First-principles data

HSE06-D3(BJ)//r2SCAN+rVV10 with a ωB97M-V cluster correction gives the etch step (*O)2Si(OH)2 + H2O(g) + NH3(g) → (*O)Si(OH)3 + *OH + NH3(g) (H2O breaking the Si-O back bond, with NH3 as the proton's relay; once the site has reacted with 1 H2O) on α-cristobalite SiO2(101) surface with 4.9 single silanols/nm² (periodic slab with a lateral area of 1.63 nm²) (remark: not checked against measurements) a co-adsorption energy of both molecules before reaction (negative if bound) of -1.29 eV, a reaction energy (from the separated reactants to the separated products) of -0.10 eV and a reaction energy (from the separated reactants to the adsorbed products, before desorption) of -0.78 eV.
DFT (LDA) gives a (001)-oriented anatase TiO2/HfO2 superlattice (1 and 1 cation planes in turn, stress-free, space group C2, the ideal anatase cell's axes a ≤ b, single domain at 0 K and fixed strain) (remark: the same calculation in r2SCAN+rVV10 missed its lab check; the cell is polar, so this may be a frozen ferroelectric's response) a lowest principal static permittivity of 14.2, a middle principal static permittivity of 34.8 and a highest principal static permittivity of 96.4.
DFT-PBEsol predicts that substitutional Mn on the Ru site at the Σ5(310)[001] symmetric tilt grain boundary of CsCl-type RuAl (boundary loaded with 1.18 solute atoms per nm²) has a magnetic moment of the Mn solute of 3.27 μB.
PBEsol on rescaled r2SCAN geometries predicts that He bound to a monovacancy in rhodium metal (Fm-3m, cubic) (remark: not checked against measurements) has a log10 of the vacancies per host atom needed to trap half of the He (100 °C) of -48.3, a log10 of the vacancies per host atom needed to trap half of the He (400 °C) of -26.4 and a log10 of the vacancies per host atom needed to trap half of the He (800 °C) of -16.3.
optB88-vdW//rev-vdW-DF2 gives *CH3OH → *CH3O + *H on t-MoSi2(112) (tetragonal phase, Si-terminated) (remark: the same calculation in rev-vdW-DF2 missed its lab check) an activation barrier from the adsorbed reactant of 0.43 eV and an energy of the transition state relative to the gas-phase reactant of -0.28 eV.
LC-ωPBE-D3(BJ)/SMD//B3LYP-D4 predicts that the reaction of Si(OH)3-OH with HF in water that breaks the Si-O bond (with 2 extra explicit water molecules and 1 M etchant, via an associative route) (remark: this method missed its lab check) has a Gibbs energy of the reactant complex relative to the separated reactants (25 °C) of 26.8 kJ/mol, a Gibbs energy of the first transition state relative to the separated reactants (Si-F forms and 2 H transfers, 25 °C) of 70.0 kJ/mol, a Gibbs energy of the first intermediate relative to the separated reactants (adduct, 25 °C) of 55.7 kJ/mol, a Gibbs energy of the second intermediate relative to the separated reactants (adduct, 25 °C) of 27.8 kJ/mol, a Gibbs energy of the third transition state relative to the separated reactants (Si-O breaks, 25 °C) of 31.7 kJ/mol and a Gibbs energy of the product complex relative to the separated reactants (25 °C) of 4.1 kJ/mol.
optB88-vdW//rev-vdW-DF2 gives the reaction MoH2Cp2(g) + 10 HCOOH(g) → Mo(s) + 20 CO(g) + 16 H2(g) (remark: this method missed its lab check, putting depositions too far uphill) an electronic reaction energy of 21.80 eV, a reaction free energy with each gas at 1 bar (200 °C) of 1.14 eV, a reaction free energy with each gas at 1 bar (300 °C) of -2.33 eV and a reaction free energy with each gas at 1 bar (400 °C) of -5.82 eV.
DFT-PBEsol gives zinc blende AlN with In on 25% of the cation sites (stress-free, one quasi-random Al36In12N48 cell) (remark: not checked against measurements) an energy relative to the wurtzite phase of 31.5 meV per formula unit.
r2SCAN-D4//ωB97X-D3(BJ) gives gaseous ReO2Me (name: methyldioxorhenium) an electronic energy of the triplet relative to the singlet of 0.12 eV.
r2SCAN ΔSCF on HSE06 geometries predicts that an added O atom (bonded to 1 O at 1.42 Å and 1 Si at 1.68 Å with an angle of 105°; 1.3 Å into the amorphous SiO2 from the interface) at interstitial O (charge 0; 1.3 Å into the amorphous SiO2 from the interface) in a stack of o-phase HfO2(100) on an amorphous SiO2 layer (remark: atoms' shifts narrowly missed their lab check; one small model of the interface; a final state kept from drawing electrons into an empty level; includes this model's interface dipole) has a core-level O 1s binding-energy shift (relative to the mean line inside the orthorhombic HfO2 without the defect) of 2.67 eV.
ωB97M-V//ωB97X-D3(BJ) predicts that gaseous RuO3⁻ (doublet, anion of: ruthenium trioxide) has an electronic energy of the quartet relative to the doublet of 0.43 eV.
transition-state theory on optB88-vdW//r2SCAN+rVV10 predicts that the reaction C3H9Si* + H2 → C3H10Si + H* at a full inhibitor layer of (dimethylamino)trimethylsilane (bound by SiMe3(NMe2) + H* → SiC3H9* + C2H7N; 3.9 per nm²) on amorphous Ta2O5 with 4.7 OH per nm² (1.27 nm² cell, gas at 10 Pa) (remark: r2SCAN+rVV10 missed its lab check on layers' densities and losses; one patch of a glass that a learned potential made; the loss may only thin the layer; the slab has a lower form; with estimated vibrations) has a log10 of the net rate per site in s⁻¹, ignoring competing reactions (150 °C) of -25.9, a log10 of the net rate per site in s⁻¹, ignoring competing reactions (250 °C) of -20.5, a log10 of the net rate per site in s⁻¹, ignoring competing reactions (350 °C) of -16.8 and a log10 of the net rate per site in s⁻¹, ignoring competing reactions (450 °C) of -14.1.